Calculated properties

crystal, case, functional, remark, result
interstitial hydrogen in amorphous InGaZnO4 quenched at 3 K/ps, "simulation cell of 168 atoms, sample ID 5, Fermi level at the conduction band bottom, energies vs. ½H2", DD-PBE0, "a learned potential made the glass; the activation energy is too high, to judge by measurements", "E_f + E_m (lowest formation energy, long-range migration barrier), q = +1 0.72 eV"
oxygen vacancy in amorphous In–Ga–Zn–O (In:Ga:Zn = 5:1:6), "simulation cell of 162 atoms, sample ID 3, Fermi level at the conduction band bottom, energies vs. ½O2", DD-PBE0, a learned potential made the glass; not checked against measurements; the highest saddle's energy is only estimated; corrected for the glass's own relaxation, "E_f + E_m (lowest formation energy, long-range migration barrier), q = +2 3.54 eV"
oxygen vacancy in amorphous In–Ga–Zn–O (In:Ga:Zn = 1:1:2), "simulation cell of 162 atoms, sample ID 7, Fermi level at the conduction band bottom, energies vs. ½O2", DD-PBE0, a learned potential made the glass; not checked against measurements; corrected for the glass's own relaxation, "E_f + E_m (lowest formation energy, long-range migration barrier), q = +2 4.78 eV"
V_O in a-In-Zn-O (In:Zn = 1:3), "simulation cell of 153 atoms, sample ID 7, Fermi level at the conduction band bottom, energies vs. ½O2", HSE06 (relaxed in HSE06), a learned potential made the glass; not checked against measurements; corrected for the glass's own relaxation, "E_f + E_m (lowest formation energy, long-range migration barrier), q = +2 2.45 eV"
oxygen vacancy in amorphous In–Ga–Zn–O (In:Ga:Zn = 3:2:1), "simulation cell of 174 atoms, sample ID 4, Fermi level at the conduction band bottom, energies vs. ½O2", HISS, a learned potential made the glass; not checked against measurements; corrected for the glass's own relaxation; a lower path may be missing, "E_f + E_m (lowest formation energy, long-range migration barrier), q = +2 4.26 eV"
amorphous indium gallium zinc oxide (In:Ga:Zn = 2:2:1 in atomic ratio) with interstitial hydrogen, "simulation cell of 168 atoms, sample ID 7, Fermi level at the conduction band bottom, energies vs. ½H2", HISS, "a learned potential made the glass; the activation energy is too high, to judge by measurements", "E_f + E_m (lowest formation energy, long-range migration barrier), q = +1 0.74 eV"
interstitial H in amorphous In-Ga oxide (In:Ga = 1:1), "180-atom sample no. 8, Fermi level at the conduction band minimum, against ½H2", DD-PBE0, "a learned potential made the glass; the activation energy is too high, to judge by measurements", "E_f + E_m (lowest formation energy, long-range migration barrier), q = +1 0.91 eV"
an O vacancy in amorphous Ga-Zn oxide (Ga:Zn = 1:5), "150-atom sample no. 1, Fermi level at the conduction band minimum, against ½O2", DD-PBE0, a learned potential made the glass; not checked against measurements, "E_f + E_m (lowest formation energy, long-range migration barrier), q = +2 5.20 eV"
oxygen vacancy in amorphous In–Ga–Zn–O (In:Ga:Zn = 2:3:1), "averaged over samples, Fermi level at E_C, chemical potential from ½O2", HSE06 (relaxed in HSE06), a learned potential made the glass; not checked against measurements, "E_f + E_m (lowest formation energy, long-range migration barrier), q = +2 3.75 eV"
amorphous indium gallium zinc oxide (In:Ga:Zn = 2:1:3 in atomic ratio) with interstitial hydrogen, "simulation cell of 162 atoms, sample ID 3, Fermi level at the conduction band bottom, energies vs. ½H2", HSE06 (relaxed in HSE06), "a learned potential made the glass; the activation energy is too high, to judge by measurements", "E_f + E_m (lowest formation energy, long-range migration barrier), q = +1 0.28 eV"
oxygen vacancy in amorphous In–Ga–Zn–O (In:Ga:Zn = 1:4:1), "simulation cell of 174 atoms, sample ID 6, Fermi level at the conduction band bottom, energies vs. ½O2", HSE06 (relaxed in HSE06), a learned potential made the glass; not checked against measurements; the highest saddle's energy is only estimated, "E_f + E_m (lowest formation energy, long-range migration barrier), q = +2 4.98 eV"
oxygen vacancy in amorphous In–Ga–Zn–O (In:Ga:Zn = 1:2:1), "simulation cell of 171 atoms, sample ID 6, Fermi level at the conduction band bottom, energies vs. ½O2", DD-PBE0, a learned potential made the glass; not checked against measurements, "E_f + E_m (lowest formation energy, long-range migration barrier), q = +2 4.71 eV"